Computed values

layer of atomic fluorine adsorbed on silicon-terminated C49-TiSi<sub>2</sub>(021) (cell axes ordered a < c < b), simulation cell of 1.36 nm² in the surface plane by r2SCAN+rVV10//rev-vdW-DF2 (remark: not checked against measurements) → ΔE<sub>f</sub> per adsorbate at 0.7 nm^-2 vs. F<sub>2</sub>(g), mean -4.28 eV, ΔE<sub>f</sub> per adsorbate at 2.2 nm^-2 vs. F<sub>2</sub>(g), mean -4.25 eV, ΔE<sub>f</sub> per adsorbate at 3.7 nm^-2 vs. F<sub>2</sub>(g), mean -4.23 eV
adsorbate-free Mo (110) facet, O atom (bonded to C, and to 2 Mo of the surface) of intact adsorbed hexafluoroacetylacetone (enol), surface coverage 0.89 nm⁻² by RPBE ΔSCF on r2SCAN+rVV10 geometries (remark: not checked against measurements) → core-level O 1s binding-energy shift (relative to O bonded to C in gaseous Hhfac, after adding the adsorbate-free surface's work function) -2.86 eV
dissociative attachment of a free electron to SbOCl<sub>2</sub> (gas phase, products SbOCl⁻ and Cl) by r2SCAN-D4//ωB97X-D3(BJ) (remark: not checked against measurements) → thermochemical threshold at 0 K -0.10 eV
(001)-oriented ferroelectric BaTiO<sub>3</sub> film (P4mm) sandwiched between short-circuited VN(001) electrodes, 17 cation planes thick, ending in TiO2, rock-salt VN strained to fit the film, abrupt single-domain model by PBEsol on r2SCAN+rVV10 geometries (remark: the same calculation in HSE06 missed its lab check; carriers spilled into the film in r2SCAN+rVV10, so barriers and fields reflect a pinned band edge, not the interface) → n-type Schottky barrier with polarisation pointing away from the interface -0.13 eV, electron Schottky barrier height with polarization pointing toward the interface -0.23 eV, Schottky barrier for holes Φ<sub>Bp</sub> (P away from the contact) 1.95 eV, hole Schottky barrier height with polarization pointing toward the interface 2.05 eV
the gas-phase reaction ZnBr2 → ZnBr + Br by ωB97M-V//PBE0-D3(BJ) → enthalpy of bond dissociation at 298 K 365.8 kJ/mol, G(products) − G(reactants) at 298 K and 1 bar 325 kJ/mol, G(products) − G(reactants) at 500 K and 1 bar 296 kJ/mol, G(products) − G(reactants) at 700 K and 1 bar 268 kJ/mol
(101) face of α-cristobalite (SiO<sub>2</sub>) bearing 4.9 single silanols (≡Si–OH) per square nanometre, reaction O-SiI3* + H → O-SiI2* + HI (ligand's removal by a hydrogen atom; following O-H* + SiI4 → O-SiI3* + HI; the grafted Si is bonded to one O of the surface), periodic cell with a 1.63 nm² cross section by HSE06-D3(BJ)//r2SCAN+rVV10 with a ωB97M-V cluster correction (remark: not checked against measurements) → energy of reaction ΔE<sub>r</sub> (reactants and products both separated) -0.02 eV, reaction energy ΔE from non-interacting reactants to adsorbed products, desorption not included -0.44 eV, desorption energy of the gas-phase product 0.42 eV
ZnTe in F-43m, intrinsic stacking fault on (111), under 3% compressive strain along the plane's normal, counting the work against that constant stress by LDA on r2SCAN geometries (remark: not checked against measurements) → fault energy per unit area 35.2 mJ/m²
CsCl-type YCu by PBEsol + Boltzmann transport with electron-phonon scattering (remark: the same calculation in r2SCAN missed its lab check on Hall coefficients for a constant mean free path) → low-field ordinary Hall constant at 295 K (positive if hole-like) 1.84 ×10⁻¹⁰ m³/C, phonon-limited Hall mobility μ<sub>H</sub> at 295 K 11 cm2/V·s
bulk solid Cu<sub>4</sub>(C<sub>3</sub>H<sub>9</sub>O<sub>3</sub>P)<sub>4</sub>(O<sub>2</sub>CCF<sub>3</sub>)<sub>4</sub> (C<sub>3</sub>H<sub>9</sub>O<sub>3</sub>P structure in SMILES: COP(OC)OC), type: molecular crystal, space group: P-1, Z (primitive): 2, model: ordered (actual crystal disordered) by rev-vdW-DF2 (remark: this method missed its lab check on differences between like compounds; melting and decomposition are ignored; this method overstates metal-organics' vapor pressures, on average over tenfold; a very soft mode may overstate the entropy and pressure; this functional's sublimation energies depend on the pseudopotentials) → log10 vapour pressure (Pa) at 25 °C -6.0, log10 vapour pressure (Pa) at 125 °C 0.1, log10 vapour pressure (Pa) at 175 °C 2.1, log10 vapour pressure (Pa) at 225 °C 3.7, T<sub>sub</sub>(P<sub>vap</sub> = 1 Torr) 450 K
O on an outer site of N in free-standing monolayer WSi2N4 by dielectric-dependent range-separated hybrid r2SCAN (remark: one charge is never the lowest in HSE06 (negative U); such values missed their lab check) → transition level ε(+1/0) measured from the VBM 2.39 eV, transition level ε(+1/0) measured down from the CBM 0.87 eV, (+1/0) charge transition level relative to the vacuum level -3.41 eV, transition level ε(0/−1) measured from the VBM 2.27 eV, transition level ε(0/−1) measured down from the CBM 0.99 eV, (0/-1) charge transition level relative to the vacuum level -3.52 eV
HfZrO4 in P21, interstitial Al, an ordered alloy by DFT-HSE06 (remark: a lower state may be missing; this method missed its lab check) → max. stable charge state q 3 e, minimum stable charge state -1 e
Si2N2O in Cmc21, Fe on Si's site, charge -1, spin 5/2, about C1 symmetry by DFT-HSE06 → total spin population on the Fe atoms 4.16 electrons, total spin population on the N atoms 0.55 electrons, total spin population on the O atoms 0.19 electrons, total spin population on the Si atoms 0.10 electrons
gaseous SiCl2(OH2), name: aquadichlorosilicon by ωB97M-V//ωB97X-D3(BJ) (remark: not checked against measurements) → VIE 9.22 eV, adiabatic ionisation energy 8.27 eV, electron affinity (adiabatic, anion in loosely held pieces) 1.01 eV, anion vertical detachment energy (anion consists of loosely bound fragments) 1.72 eV
carbon dangling bond with three silicon back bonds near the interface between SiO<sub>2</sub> and the polar surfaces of 4H-SiC, 0.8 Å into the 4H-SiC from interface 2, the C face, (000-1), of 4H-SiC against SiO2, total charge 0, reaction: C• + H2 → C-H + H by DFT-HSE06 (remark: one path at one site in one model; this method missed its lab check) → initial-state energy, E<sub>IS</sub>, with the lone neutral dangling bond and H<sub>2</sub> in the gas phase as the energy zero 0.05 eV, transition-state energy relative to the isolated neutral dangling bond and gas-phase H<sub>2</sub> 0.70 eV, FS energy referenced to the separated reactants, neutral dangling bond and gas-phase H<sub>2</sub> 0.15 eV, reaction energy from isolated reactants to isolated products 0.10 eV
gaseous H2SO4, name: sulfuric acid by r2SCAN-D4//ωB97X-D3(BJ) (remark: this method's mean absolute error is over its lab check's limit) → VIE 11.83 eV
one aluminum atom on an unsupported 1T-ZrS<sub>2</sub> monolayer with two sulfur vacancies, one on each side, at the closest possible distance by r2SCAN+rVV10 (remark: this method missed its lab check; the empty opening is metastable) → E<sub>ads</sub> at the most favorable site, referenced to the isolated atom, positive for binding 2.92 eV, penetration transition-state energy vs. free atom -2.07 eV, adsorption energy at the most stable site relative to bulk Al, negative if more stable than the bulk 0.81 eV, transition-state energy of through-layer migration, bulk aluminum as reference 1.66 eV, most favourable site energy, adatom on the perfect sheet taken as zero -0.42 eV, energy at the top of the pass-through path measured from the adatom state on the pristine monolayer 0.43 eV
the gas-phase dissociation AsH2Cl⁻ → AsH2 + Cl⁻ by ωB97M-V//ωB97X-D3(BJ) (remark: not checked against measurements) → dissociation energy (T = 0 K) 0.42 eV
β-silicon nitride, C–B complex (CSi–BSi), charge 0, spin 1/2, about C1 symmetry, nucleus: N with 3 Si at 1.74 to 1.75 Å, 2.76 Å from the atom with the most spin by DD-PBE0 on HSE06 geometries → isotropic ¹⁴N hfcc 6.50 MHz, axial part b of the ¹⁴N hyperfine interaction (A∥ = a<sub>iso</sub> + 2b) 3.90 MHz, quadrupolar coupling constant C<sub>Q</sub> for nitrogen-14 -1.94 MHz, atomic spin population (Voronoi partitioning) 0.066 electrons
otherwise chlorine-terminated Si(001)-2×1 surface, reaction SiH3Cl(g) → SiH2Cl* + H* (dissociative adsorption) at the two atoms of one dimer (bare Si and bare Si), periodic cell with a 2.36 nm² cross section by r2SCAN+rVV10 (remark: not checked against measurements) → adsorption energy prior to reaction (negative values indicate binding) -0.66 eV, relative energy of the product (non-interacting reactants taken as zero) -2.47 eV
C15 ScIr<sub>2</sub>, structure optimized with r2SCAN by DFT-PBEsol (remark: the lattice has imaginary phonons at 295 K in one or more functionals) → ⟨v<sub>F</sub>⟩ 3.05 ×10⁵ m/s
isolated neutral Al–Cu atom pair, spin treatment: unrestricted, state: lowest found by scalar-relativistic r2SCAN → number of unpaired electrons (n<sub>α</sub> − n<sub>β</sub>) at r = 2 Å 0.00
gaseous Co(NMe2)2, name: bis(dimethylamido)cobalt by ωB97M-V//ωB97X-D3(BJ) (remark: not checked against measurements; a ground state's spin is unsure) → adiabatic ionisation energy 6.84 eV
indium(III) phosphide (InP), As at the In position (AsIn), charge +2, atom: In with 4 P at 2.54 to 2.65 Å, 4.2 Å from the defect by HSE06 ΔSCF on r2SCAN geometries (remark: such values missed their lab check, which had only other elements; one k-point can split like atoms by about 0.3 eV) → In 3d BE shift vs. pristine crystal 0.57 eV
hydroxylated α-Al<sub>2</sub>O<sub>3</sub>(0001) slab carrying 15.3 bridging OH groups per square nanometer of surface, N atom (in C10H24MoN3; bonded to C and Mo; accepting an H bond from O; one of 2 alike) of the adsorbed product of the step O-H* + Mo(NtBu)2(NMe2)2 → O-Mo(NtBu)2(NMe2)* + HNMe2, surface coverage 0.73 nm⁻² by r2SCAN ΔSCF on r2SCAN+rVV10 geometries (remark: not checked against measurements; the product may have lower forms) → core-level N 1s binding-energy shift (relative to N bonded to C and Mo in gaseous Mo(NtBu)2(NMe2)2) -0.50 eV, initial-state part of the N 1s shift (relative to N bonded to C and Mo in gaseous Mo(NtBu)2(NMe2)2) 0.20 eV, final-state (screening) part of the N 1s shift (relative to N bonded to C and Mo in gaseous Mo(NtBu)2(NMe2)2) -0.70 eV
gas-phase reaction W(C6H6)2 → W(C6H6) + C6H6 by ωB97M(2)//PBE0-D3(BJ) (remark: not checked against measurements; far from the other functionals; a ground state's spin is unsure) → enthalpy of bond dissociation at 298 K 427.0 kJ/mol
freestanding (101)-oriented tetragonal HfO<sub>2</sub> (P42/nmc) thin film with a thickness of 5 cation layers, indices for (a, b, c) = (3.6, 3.6, 5.2) Å, 3 HCl(ads) per 45 Å² on each side by r2SCAN on r2SCAN+rVV10 geometries (remark: not checked against measurements; it may have no barrier to the lower form; some molecules are loosely bound and turn easily; sensitive to the arrangement of H; only metastable) → absolute value of the vacuum-level discontinuity across the film 0.00 eV
CsCl-type NiAl(110) / L12 Al3Sc(111) junction, from bottom to top, interface supercell of 10:4 surface cells, strain no more than 0.6%, close-packed rows 6° off those of the crystal before by r2SCAN + Landauer transport (remark: this method missed its lab check on sharp joins of pure metals; an idealized interface) → specific resistance 1.87 fΩ m², average reflection probability for electrons incident from the lower NiAl 70.3 %, mean electron reflection probability for incidence from the upper Al<sub>3</sub>Sc 43.7 %, area-normalized Landauer conductance 0.3050 ×10¹⁵ S/m²
O<sub>2</sub>/CoSi<sub>2</sub>(111), clean surface, Si-Co-Si trilayer termination, undissociated, 0.91 molecules/nm² by r2SCAN+rVV10 (remark: at best metastable, as a reacted form is lower in r2SCAN+rVV10; a bond of the surface opens) → shortest bond from adsorbate O to surface Si 1.69 Å, largest O-O bond length change upon adsorption 0.291 Å
gaseous MgCp2, name: bis(cyclopentadienyl)magnesium by binary-encounter-Bethe (BEB) theory on Hartree-Fock orbitals with an ωB97M-V threshold (remark: not checked against measurements) → total EI cross section (70 eV) 24.2 Å², total EI cross section (100 eV) 23.3 Å², total EI cross section (200 eV) 18.2 Å², total EI cross section (500 eV) 10.5 Å², total EI cross section (1000 eV) 6.36 Å²
amorphous multicomponent oxide with In, Ga and Zn cations in a mole ratio of 5:1:3, Zn atom (bonded to 4 O; 3.72 Å from the defect) at interstitial H (charge -1; as H on metal; nearest metals In at 1.8 Å, Zn at 1.9 Å, In at 2.3 Å, Ga at 2.5 Å and Zn at 3.4 Å) by DFT-r2SCAN (remark: such values missed their lab check; a learned potential made the glass; usually not the lowest form at this charge) → ⁶⁷Zn C_Q 9.7 MHz, quadrupolar asymmetry parameter η<sub>Q</sub> 0.89
bilayer of WSSe (S-W-Se from the bottom) on WSe2 midway between AbA BcB and AbA CaC stacking, stacking sequence read from the bottom up, capital letters denote anions, lattice-matched by strain by rev-vdW-DF2 (remark: not checked against measurements; sensitive to the choice of valence shells) → ΔE relative to AbA BcB stacking 20.43 meV per unit cell, interlayer distance between facing atomic planes 3.210 Å
amorphous In-Zn oxide (In:Zn = 1:3), Zn atom (bonded to 4 O at 1.91 to 2.03 Å), defect-free, quenched sample 3 by LAK on r2SCAN geometries (remark: such values missed their lab check; a learned potential made the glass) → ⁶⁷Zn C_Q 15.8 MHz